Calculated properties

According to DFT-PBE, the (111) surface of LuGa3 (Pm-3m) (4.9 Å film) has a surface energy γ of 0.95 J/m².
According to DFT-r2SCAN, a (101̄0)-oriented surface of CoNi₂Al₃ (P3̄m1, #164) (7.0 Å film) (remark: doubtful: it includes the strain energy of another functional's geometry) has a surface energy γ of 2.20 J/m².
At the LAK level, a (0001)-oriented surface of low quartz (silica) (10.9 Å film) (remark: doubtful: it includes the strain energy of another functional's geometry) shows a surface energy γ of 2.61 J/m². Measurements on SiO2 (quartz, P3121) find a mean surface energy of 0.78 J/m² (powder).
According to DFT (LDA), a (112̄0)-oriented surface of W₂Ag (P3̄m1, #164) (4.6 Å film) (remark: doubtful: it includes the strain energy of another functional's geometry) has a surface energy γ of 2.69 J/m².
At the PET-OMAD-S (machine-learned potential) level, a (110)-oriented surface of ZrTaC₂ (P4/mmm, #123) (4.6 Å film) shows a surface energy γ of 1.76 J/m².
At the SevenNet-l3i5 (machine-learned potential) level, a (010)-oriented surface of Mg₂Cd₃SeTe₄ (Cm, #8) (9.2 Å film) shows a surface energy γ of 0.24 J/m².
According to DFT-PBE, a (101)-oriented surface of bismuth oxyselenide (Bi₂O₂Se) (I4/mmm, #139) (3.7 Å film) (remark: doubtful: it includes the strain energy of another functional's geometry) has a surface energy γ of 0.49 J/m².
According to SevenNet-0 (machine-learned potential), a (100)-oriented surface of TiGeSi (C2/c, #15) (8.5 Å film) has a surface energy γ of 1.01 J/m².